Computed values

When scandium nitride (Sc₆N₅) (C2/m) is calculated with DFT (r2SCAN), the mean Bader charge on scandium atoms is 1.73 e and the mean Bader charge on nitrogen atoms is -1.94 e.
When copper palladium oxide (CuPdO₂) (Pmmm) is calculated with r²SCAN+U, the mean Bader charge on copper atoms is 1.09 e, the mean Bader charge on palladium atoms is 0.90 e and the mean Bader charge on oxygen atoms is -0.99 e.
We ran DFT (r2SCAN) on Rh₄Al₂₁ intermetallic (Cmce) and found that its mean Bader charge on rhodium atoms is -4.98 e and its mean Bader charge on aluminum atoms is 0.95 e.
We ran DFT (r2SCAN) on Y₂ZrPd₉ intermetallic (P4/mmm) and found that its mean Bader charge on yttrium atoms is 1.73 e, its mean Bader charge on zirconium atoms is 1.82 e and its mean Bader charge on palladium atoms is -0.59 e.
We ran DFT (r2SCAN) on zirconium ruthenium sulfide (Zr₃RuS₆) (R3̄) and found that its mean Bader charge on zirconium atoms is 1.99 e, its mean Bader charge on ruthenium atoms is 0.62 e and its mean Bader charge on sulfur atoms is -1.10 e.
When Hf₄Zr₅ intermetallic (I4/mmm) is calculated with DFT (r2SCAN), the mean Bader charge on hafnium atoms is -0.34 e and the mean Bader charge on zirconium atoms is 0.27 e.
When lanthanum copper scandium sulfide (La₂CuScS₅) (Pnma) is calculated with DFT (r2SCAN), the mean Bader charge on lanthanum atoms is 1.91 e, the mean Bader charge on copper atoms is 0.48 e, the mean Bader charge on scandium atoms is 1.88 e and the mean Bader charge on sulfur atoms is -1.24 e.
When Ag5SeF2 (Cm) is calculated with DFT (r2SCAN), the mean Bader charge on silver atoms is 0.39 e, the mean Bader charge on selenium atoms is -0.45 e and the mean Bader charge on fluorine atoms is -0.75 e.
We ran DFT (r2SCAN) on yttrium rhodium antimonide (Y₂Rh₂Sb) (Immm) and found that its mean Bader charge on yttrium atoms is 1.67 e, its mean Bader charge on rhodium atoms is -1.33 e and its mean Bader charge on antimony atoms is -0.68 e.
We ran r²SCAN+rVV10 on rubidium sodium aluminum phosphide (Rb₂NaAlP₂) (Ibam) and found that its mean Bader charge on rubidium atoms is 0.73 e, its mean Bader charge on sodium atoms is 0.79 e, its mean Bader charge on aluminum atoms is 2.08 e and its mean Bader charge on phosphorus atoms is -2.17 e.
We ran r²SCAN+rVV10 on Ba2AuSb3 (Fmmm) and found that its mean Bader charge on barium atoms is 1.33 e, its mean Bader charge on gold atoms is -0.87 e and its mean Bader charge on antimony atoms is -0.60 e.
When Sr₆CaMg₅ intermetallic (Cmmm) is calculated with DFT (r2SCAN), the mean Bader charge on strontium atoms is 1.11 e, the mean Bader charge on calcium atoms is 0.61 e and the mean Bader charge on magnesium atoms is -1.45 e.
We ran r²SCAN+rVV10 on lanthanum yttrium phosphide (La₃YP₄) (Cmmm) and found that its mean Bader charge on lanthanum atoms is 1.70 e, its mean Bader charge on yttrium atoms is 1.88 e and its mean Bader charge on phosphorus atoms is -1.75 e.
We ran r²SCAN+U+rVV10 on TlSrMnCl5 (C2/c) and found that its mean Bader charge on thallium atoms is 0.79 e, its mean Bader charge on strontium atoms is 1.63 e, its mean Bader charge on manganese atoms is 1.42 e and its mean Bader charge on chlorine atoms is -0.77 e.
We ran DFT (r2SCAN) on tantalum cobalt indium antimonide (Ta₂Co₂InSb) (I4̄2d) and found that its mean Bader charge on tantalum atoms is 1.20 e, its mean Bader charge on cobalt atoms is -1.03 e, its mean Bader charge on indium atoms is -0.06 e and its mean Bader charge on antimony atoms is -0.27 e.
We ran DFT (r2SCAN) on zirconium cobalt boride (ZrCo₂B₂) (P2₁/m) and found that its mean Bader charge on zirconium atoms is 1.79 e, its mean Bader charge on cobalt atoms is -0.31 e and its mean Bader charge on boron atoms is -0.59 e.